DFT results

Q: What does PBE give for Co8MoNbTa2 in P3m1 (-0.8% [0001] uniaxial strain)?
A: The density of states within about 0.4 eV of the Fermi energy is 1.467 states/eV per atom, the DOS spin polarization near EF is -11.40 %, the largest local magnetic moment (spin contribution) is 1.148 Bohr magnetons, the elastic strain energy is 0.769 meV/atom and the applied uniaxial stress (σ > 0 for tension) is -2.534 GPa.